Calculated properties

Zn4P6N12Se(100) surface in #217, outermost layer 4 N, subsurface 2 Zn and, on the other side, outermost layer 2 N, subsurface P4Se by DFT-r2SCAN => γ_avg 2.43 J/m^2, mean direction-averaged surface stress (tensile positive) -0.6 N/m
Pd4Y3(10-11) surface in #148, outermost layer Pd, subsurface Y, Pd and Y and, on the other side, outermost layer Pd, subsurface Y, Y, Pd and Pd by DFT-r2SCAN => γ_avg 1.38 J/m^2, mean direction-averaged surface stress (tensile positive) 1.3 N/m
MoP in P-6m2, (0001) surface, ending in Mo over P and, on the other side, ending in P over Mo by DFT-r2SCAN => γ_avg 3.00 J/m^2, mean direction-averaged surface stress (tensile positive) 3.1 N/m
YAuAl3 in I4mm, (001) surface, ending in half a plane of Y over Al and, on the other side, ending in half a plane of Y over Au by DFT-r2SCAN => γ_avg 1.64 J/m^2, mean direction-averaged surface stress (tensile positive) 0.5 N/m
Ba6SrZr(BO3)6 in R-3, (02-21) surface, ending in 2 O over B and, on the other side, ending in B over O by DFT-r2SCAN => γ_avg 0.92 J/m^2, offset of occupied surface levels above the VB edge 0.78 eV, unoccupied surface-state position below the conduction band edge 0.55 eV, mean direction-averaged surface stress (tensile positive) 0.3 N/m
Zn3CuZr2(102) surface in #25, outermost layer 2 Zn, subsurface Zr and, on the other side, outermost layer CuZn, subsurface Zr by DFT-r2SCAN => γ_avg 1.52 J/m^2, mean direction-averaged surface stress (tensile positive) 0.8 N/m
BeZn2MgO4(110) surface in #121, outermost layer O, subsurface 2 Zn and, on the other side, outermost layer MgBeO2, subsurface O by DFT-r2SCAN => γ_avg 1.30 J/m^2, offset of occupied surface levels above the VB edge 0.33 eV, mean direction-averaged surface stress (tensile positive) -0.4 N/m
Zn2LaSrSi2(10-11) surface in #164, outermost layer La, subsurface Zn and, on the other side, outermost layer Zn, subsurface Si by DFT-r2SCAN => γ_avg 1.15 J/m^2, mean direction-averaged surface stress (tensile positive) 0.5 N/m
tungsten aluminum boride(110) surface in #63, outermost layer half a plane of Al, subsurface B and, on the other side, outermost layer half a plane of Al, subsurface W by DFT-r2SCAN => γ_avg 3.02 J/m^2, mean direction-averaged surface stress (tensile positive) 2.4 N/m
Al10Ru2Gd(111) surface in #63, outermost layer 1.5 Al (out of 2 Al), subsurface 2 Al and GdAl and, on the other side, outermost layer 0.5 Al (out of 2 Al), subsurface 2 Al, Al and Al by DFT-r2SCAN => γ_avg 1.74 J/m^2, mean direction-averaged surface stress (tensile positive) 1.3 N/m
InIrY4(111) surface in #216, outermost layer 3 Y, subsurface IrIn3 and, on the other side, outermost layer 3 Y, subsurface Y by DFT-r2SCAN => γ_avg 1.24 J/m^2, mean direction-averaged surface stress (tensile positive) 1.0 N/m
VTi2O5(100) surface in #15, outermost layer VO, subsurface O and, on the other side, outermost layer O, subsurface Ti by r2SCAN+U => γ_avg 1.29 J/m^2, mean direction-averaged surface stress (tensile positive) 1.0 N/m